rhombohedral Zn9Sc2Sr [R-3m, rhombohedral]; r²SCAN; mean Bader basin volume (Sr): 17.9 Å³; mean Bader basin volume (Sc): 12.8 Å³; mean Bader basin volume (Zn): 18.2 Å³
rhombohedral W3PaRb2O12 [R-3m, rhombohedral]; r²SCAN; mean Bader basin volume (Rb): 30.6 Å³; mean Bader basin volume (Pa): 15.9 Å³; mean Bader basin volume (W): 8.8 Å³; mean Bader basin volume (O): 15.6 Å³
Li4BaN2 [I41/amd]; r²SCAN; mean Bader basin volume (Li): 3.7 Å³; mean Bader basin volume (Ba): 29.1 Å³; mean Bader basin volume (N): 29.8 Å³
HfTiCoRh [F-43m]; r²SCAN; mean Bader basin volume (Hf): 13.2 Å³; mean Bader basin volume (Ti): 10.2 Å³; mean Bader basin volume (Co): 16.4 Å³; mean Bader basin volume (Rh): 22.2 Å³
Ti2MnAl [P4/mmm]; r²SCAN; mean Bader basin volume (Ti): 11.0 Å³; mean Bader basin volume (Mn): 17.1 Å³; mean Bader basin volume (Al): 18.9 Å³
Pd3AgSb8 [R-3]; r²SCAN; mean Bader basin volume (Pd): 19.9 Å³; mean Bader basin volume (Ag): 20.4 Å³; mean Bader basin volume (Sb): 25.6 Å³
triclinic VSb4O12 [P1, triclinic]; r2SCAN+U; mean Bader basin volume (V): 7.1 Å³; mean Bader basin volume (Sb): 9.1 Å³; mean Bader basin volume (O): 13.4 Å³
hexagonal Zn6NbZr2 [P6/mmm, hexagonal]; r²SCAN; mean Bader basin volume (Zr): 15.4 Å³; mean Bader basin volume (Nb): 16.9 Å³; mean Bader basin volume (Zn): 16.6 Å³
tetragonal SnPtFeO6 [P4_2nm, tetragonal]; r2SCAN+U; mean Bader basin volume (Fe): 7.6 Å³; mean Bader basin volume (Pt): 11.8 Å³; mean Bader basin volume (Sn): 10.0 Å³; mean Bader basin volume (O): 11.9 Å³
orthorhombic SnGe2Te3 [Immm, orthorhombic]; r2SCAN+rVV10; mean Bader basin volume (Sn): 24.4 Å³; mean Bader basin volume (Ge): 20.8 Å³; mean Bader basin volume (Te): 34.1 Å³
hexagonal ZnCu5 [P-62m, hexagonal]; r²SCAN; mean Bader basin volume (Cu): 11.8 Å³; mean Bader basin volume (Zn): 11.6 Å³
monoclinic ScY2CaAs4 [P2/m, monoclinic]; r²SCAN; mean Bader basin volume (Ca): 13.3 Å³; mean Bader basin volume (Y): 15.6 Å³; mean Bader basin volume (Sc): 11.8 Å³; mean Bader basin volume (As): 33.9 Å³
SrRh2Al10 [Cmcm]; r²SCAN; mean Bader basin volume (Sr): 17.1 Å³; mean Bader basin volume (Rh): 33.4 Å³; mean Bader basin volume (Al): 13.1 Å³
NaCl-type thorium monophosphide; r²SCAN; mean Bader basin volume (Th): 22.8 Å³; mean Bader basin volume (P): 27.8 Å³
B1 lanthanum monosulphide; r2SCAN+rVV10; mean Bader basin volume (La): 22.6 Å³; mean Bader basin volume (S): 27.9 Å³
monoclinic Ag2Ge3Te4 [C2/m, monoclinic]; r2SCAN+rVV10; mean Bader basin volume (Ag): 20.9 Å³; mean Bader basin volume (Ge): 21.9 Å³; mean Bader basin volume (Te): 32.6 Å³
rhombohedral Mn3MgBr8 [R-3m, rhombohedral]; r2SCAN+U+rVV10; mean Bader basin volume (Mg): 5.9 Å³; mean Bader basin volume (Mn): 12.1 Å³; mean Bader basin volume (Br): 34.9 Å³
triclinic CuC12N4H8Br2 [P-1, triclinic]; r2SCAN+rVV10; mean Bader basin volume (Cu): 11.1 Å³; mean Bader basin volume (C): 9.9 Å³; mean Bader basin volume (N): 15.8 Å³; mean Bader basin volume (H): 5.5 Å³; mean Bader basin volume (Br): 37.2 Å³
tetragonal Pd4LaSi2 [P4_2/mnm, tetragonal]; r²SCAN; mean Bader basin volume (La): 20.1 Å³; mean Bader basin volume (Pd): 17.8 Å³; mean Bader basin volume (Si): 14.0 Å³
tetragonal Pb2Cs3I5Br2 [I4/mmm, tetragonal]; r2SCAN+rVV10; mean Bader basin volume (Cs): 44.3 Å³; mean Bader basin volume (Pb): 25.1 Å³; mean Bader basin volume (I): 53.5 Å³; mean Bader basin volume (Br): 49.8 Å³
orthorhombic Zn6Ni5 [Immm, orthorhombic]; r²SCAN; mean Bader basin volume (Ni): 12.3 Å³; mean Bader basin volume (Zn): 12.2 Å³
hexagonal TbHS [P-6m2, hexagonal]; r²SCAN; mean Bader basin volume (Tb): 14.9 Å³; mean Bader basin volume (H): 7.0 Å³; mean Bader basin volume (S): 24.0 Å³
Sr2MnN3 [Cmce]; r²SCAN; mean Bader basin volume (Sr): 17.4 Å³; mean Bader basin volume (Mn): 8.2 Å³; mean Bader basin volume (N): 16.6 Å³
monoclinic Ga2Zn4Ca3 [C2/m, monoclinic]; r²SCAN; mean Bader basin volume (Ca): 14.2 Å³; mean Bader basin volume (Zn): 23.5 Å³; mean Bader basin volume (Ga): 26.9 Å³